{"compound": "the aqueous equilibrium [Cd(C2H3N3)(H2O)5]²⁺ + C2H3N3 ⇌ [Cd(C2H3N3)2(H2O)4]²⁺ + H2O", "system": "ligand, in any protonation state: 1,2,4-triazole", "method": "PBE0-D3(BJ)/SMD//B3LYP-D4 with no outer waters", "remark": "the same calculation in ωB97M-V/SMD missed its lab check; the method's mean absolute error on like measurements is 10.0 log units", "log stability constant (log₁₀ K) at 25 °C": 0.6}
{"compound": "conversion of [Pd(C2H7NO)(H2O)2]²⁺ to [Pd(C2H7NO)2]²⁺ in water with uptake of one C2H7NO and loss of 2 H2O", "system": "ligand, in any protonation state: ethanolamine", "method": "r2SCAN-D4/SMD//B3LYP-D4 with no outer waters", "remark": "the same calculation in ωB97M-V/SMD missed its lab check; the method's mean absolute error on like measurements is 10.1 log units", "log stability constant (log₁₀ K) at 25 °C": 15.6}
{"compound": "the aqueous equilibrium [Mo(H2O)6]³⁺ + C5H7O2⁻ ⇌ [Mo(C5H7O2)(H2O)4]²⁺ + 2 H2O", "system": "ligand, in any protonation state: acetylacetonate", "method": "PBE0-D3(BJ)/SMD//B3LYP-D4 with no outer waters", "remark": "the same calculation in ωB97M-V/SMD missed its lab check; the method's mean absolute error on like measurements is 10.0 log units", "log stability constant (log₁₀ K) at 25 °C": 25.9}
{"compound": "reaction [Ru(NO3)(H2O)5]⁺ + NO3⁻ ⇌ [Ru(NO3)2(H2O)4] + H2O in water", "system": "ligand, in any protonation state: nitrate", "method": "ωB97M-V/C-PCM//B3LYP-D4 with no outer waters", "remark": "the same calculation in ωB97M-V/SMD missed its lab check", "log stability constant (log₁₀ K) at 25 °C": 3.1}
{"compound": "[V(H2O)6]^3+ + NH2OH <=> [V(NH2OH)(H2O)5]^3+ + H2O (aqueous)", "system": "ligand, in any protonation state: hydroxylamine", "method": "r2SCAN-D4/SMD//B3LYP-D4 with no outer waters", "remark": "the same calculation in ωB97M-V/SMD missed its lab check; the method's mean absolute error on like measurements is 10.1 log units", "log stability constant (log₁₀ K) at 25 °C": 10.4}
{"compound": "[Ga(NH2OH)2(H2O)4]^3+ + NH2OH <=> [Ga(NH2OH)3(H2O)3]^3+ + H2O (aqueous)", "system": "ligand, in any protonation state: hydroxylamine", "method": "LC-ωPBE-D3(BJ)/SMD//B3LYP-D4 with no outer waters", "remark": "the same calculation in ωB97M-V/SMD missed its lab check; the method's mean absolute error on like measurements is 10.4 log units", "log stability constant (log₁₀ K) at 25 °C": 5.4}
{"compound": "aqueous equilibrium [Au(H2O)2]⁺ + C10H12N2O8⁴⁻ ⇌ [Au(C10H13N2O8)(OH)]³⁻ + H2O", "system": "ligand, in any protonation state: ethylenediaminetetraacetate", "method": "r2SCAN-D4/SMD//B3LYP-D4 with 12 explicit outer waters", "remark": "the same calculation in ωB97M-V/SMD missed its lab check; the method's mean absolute error on like measurements is 2.9 log units", "log stability constant (log₁₀ K) at 25 °C": 15.4}
{"compound": "[Cr(C2H8N2)(H2O)4]3+ + C2H8N2 = [Cr(C2H8N2)2(H2O)2]3+ + 2 H2O (aqueous)", "system": "ligand, in any protonation state: ethylenediamine", "method": "ωB97M-V/SMD//B3LYP-D4 with 12 explicit outer waters", "remark": "this method missed its lab check; the method's mean absolute error on like measurements is 2.5 log units; a structure keeps a stray imaginary mode", "log stability constant (log₁₀ K) at 25 °C": 10.9, "standard molar Gibbs energy of reaction at 25 °C [kJ/mol]": -62.2}
{"compound": "[Au(C2H8NO)(OH)(H2O)2]3+ + C2H7NO = [Au(C2H7NO)2(H2O)]3+ + 2 H2O (aqueous)", "system": "ligand, in any protonation state: ethanolamine", "method": "LC-ωPBE-D3(BJ)/SMD//B3LYP-D4 with no outer waters", "remark": "the same calculation in ωB97M-V/SMD missed its lab check; the method's mean absolute error on like measurements is 10.4 log units; a structure keeps a stray imaginary mode", "log stability constant (log₁₀ K) at 25 °C": 21.2}
{"compound": "the aqueous equilibrium [Mn(H2O)6]³⁺ + SO4²⁻ ⇌ [Mn(SO4)(H2O)5]⁺ + H2O", "system": "ligand, in any protonation state: sulfate", "method": "LC-ωPBE-D3(BJ)/SMD//B3LYP-D4 with no outer waters", "remark": "the same calculation in ωB97M-V/SMD missed its lab check; the method's mean absolute error on like measurements is 10.4 log units", "log stability constant (log₁₀ K) at 25 °C": 22.6}
{"compound": "reaction [Cd(H3SiO4)(H2O)5]⁺ + H3SiO4⁻ ⇌ [Cd(H3SiO4)2(H2O)4] + H2O in water", "system": "ligand, in any protonation state: silicate", "method": "ωB97M-V/SMD//B3LYP-D4 with 12 explicit outer waters", "remark": "this method missed its lab check; the method's mean absolute error on like measurements is 2.5 log units", "log stability constant (log₁₀ K) at 25 °C": 3.7, "standard molar Gibbs energy of reaction at 25 °C [kJ/mol]": -21.3}
{"compound": "aqueous-phase ligand exchange [Fe(C6H4O2)(H2O)4] + C6H4O2²⁻ → [Fe(C6H4O2)2]²⁻ + 4 H2O", "system": "ligand, in any protonation state: catecholate", "method": "ωB97M-V/C-PCM//B3LYP-D4 with no outer waters", "remark": "the same calculation in ωB97M-V/SMD missed its lab check", "log stability constant (log₁₀ K) at 25 °C": 27.6}
{"compound": "binding of CH2N5⁻ to [Au(CH2N5)(H2O)] in water to give [Au(CH2N5)2]⁻ and H2O", "system": "ligand, in any protonation state: 5-aminotetrazolate", "method": "ωB97M-V/SMD//B3LYP-D4 with no outer waters", "remark": "this method missed its lab check; the method's mean absolute error on like measurements is 9.3 log units", "log stability constant (log₁₀ K) at 25 °C": 12.2, "standard molar Gibbs energy of reaction at 25 °C [kJ/mol]": -69.7}
{"compound": "[Fe(NO3)(H2O)5]⁺(aq) + NO3⁻(aq) ⇌ [Fe(NO3)2(H2O)3](aq) + 2 H2O", "system": "ligand, in any protonation state: nitrate", "method": "ωB97M-V/SMD//B3LYP-D4 with 12 explicit outer waters", "remark": "this method missed its lab check; the method's mean absolute error on like measurements is 2.5 log units", "log stability constant (log₁₀ K) at 25 °C": 2.6, "standard molar Gibbs energy of reaction at 25 °C [kJ/mol]": -14.8}
{"compound": "[In(H2O)6]3+ + C6H18N4 = [In(C6H18N4)(H2O)2]3+ + 4 H2O (aqueous)", "system": "ligand, in any protonation state: triethylenetetramine", "method": "PBE0-D3(BJ)/SMD//B3LYP-D4 with 12 explicit outer waters", "remark": "the same calculation in ωB97M-V/SMD missed its lab check; the method's mean absolute error on like measurements is 3.3 log units", "log stability constant (log₁₀ K) at 25 °C": 23.6}
{"compound": "[Ru(C3H4N2)2(H2O)4]^3+ + C3H4N2 <=> [Ru(C3H4N2)3(H2O)3]^3+ + H2O (aqueous)", "system": "ligand, in any protonation state: imidazole", "method": "r2SCAN-D4/SMD//B3LYP-D4 with 12 explicit outer waters", "remark": "the same calculation in ωB97M-V/SMD missed its lab check; the method's mean absolute error on like measurements is 2.9 log units", "log stability constant (log₁₀ K) at 25 °C": 8.3}